{"compound": "GdNbO4", "space_group": "P2/c", "method": "r²SCAN", "elastic constant (C46) [GPa]": -5.9}
{"compound": "Ca3Zn2Ga3", "space_group": "No. 63", "method": "r²SCAN", "elastic constant (C44) [GPa]": 28.7, "elastic constant (C55) [GPa]": 41.0, "elastic constant (C66) [GPa]": 35.5}
{"compound": "La5CuPb3", "space_group": "P63/mcm", "method": "r²SCAN", "elastic constant (C11) [GPa]": 96.3, "elastic constant (C12) [GPa]": 40.5, "elastic constant (C13) [GPa]": 32.8, "elastic constant (C33) [GPa]": 55.0, "elastic constant (C44) [GPa]": 23.3}
{"compound": "FeTi6S12", "space_group": "No. 12", "method": "r²SCAN", "elastic constant (C11) [GPa]": 78.2, "elastic constant (C12) [GPa]": 18.3, "elastic constant (C13) [GPa]": 34.1, "elastic constant (C22) [GPa]": 153, "elastic constant (C23) [GPa]": 33.0, "elastic constant (C33) [GPa]": 116}
{"compound": "Ca2Ni3PdP4", "space_group": "P-4m2", "method": "r²SCAN", "elastic constant (C11) [GPa]": 182, "elastic constant (C12) [GPa]": 88.5, "elastic constant (C13) [GPa]": 95.0, "elastic constant (C33) [GPa]": 213, "elastic constant (C44) [GPa]": 64.0, "elastic constant (C66) [GPa]": 40.5}
{"compound": "C14H14Cl2CuN2O2", "space_group": "No. 2", "method": "r2SCAN+rVV10", "elastic constant (C24) [GPa]": 0.8, "elastic constant (C25) [GPa]": -0.6, "elastic constant (C26) [GPa]": 0.7, "elastic constant (C34) [GPa]": -3.6, "elastic constant (C35) [GPa]": -0.3, "elastic constant (C36) [GPa]": -0.3}
{"compound": "La6Sb2Te3S", "space_group": "No. 12", "method": "r2SCAN+rVV10", "elastic constant (C44) [GPa]": 66.9, "elastic constant (C55) [GPa]": 26.7, "elastic constant (C66) [GPa]": 21.5, "elastic constant (C15) [GPa]": 20.2, "elastic constant (C25) [GPa]": -11.0, "elastic constant (C35) [GPa]": -8.8}
{"compound": "ScNi2B2", "space_group": "No. 139", "method": "r²SCAN", "elastic constant (C11) [GPa]": 302, "elastic constant (C12) [GPa]": 188, "elastic constant (C13) [GPa]": 150, "elastic constant (C33) [GPa]": 365, "elastic constant (C44) [GPa]": 158, "elastic constant (C66) [GPa]": 176}
{"compound": "MgZnSeS", "space_group": "No. 156", "method": "r²SCAN", "elastic constant (C11) [GPa]": 97.3, "elastic constant (C12) [GPa]": 48.8, "elastic constant (C13) [GPa]": 39.5, "elastic constant (C33) [GPa]": 104, "elastic constant (C44) [GPa]": 19.3, "elastic constant (C14) [GPa]": -1.3}
{"compound": "sodium ferrate(IV)", "space_group": "No. 2", "method": "r2SCAN+U", "elastic constant (C44) [GPa]": 26.9, "elastic constant (C55) [GPa]": 25.3, "elastic constant (C66) [GPa]": 34.0, "elastic constant (C14) [GPa]": -1.7, "elastic constant (C15) [GPa]": -4.2, "elastic constant (C16) [GPa]": -6.7}
{"compound": "Ca3Ag6Sn5", "space_group": "No. 71", "method": "r²SCAN", "elastic constant (C44) [GPa]": 27.9, "elastic constant (C55) [GPa]": 26.7, "elastic constant (C66) [GPa]": 30.7}
{"compound": "RuIrF6", "space_group": "No. 149", "method": "r²SCAN", "elastic constant (C11) [GPa]": 147, "elastic constant (C12) [GPa]": 84.8, "elastic constant (C13) [GPa]": 103, "elastic constant (C33) [GPa]": 154, "elastic constant (C44) [GPa]": 67.1, "elastic constant (C15) [GPa]": -4.8}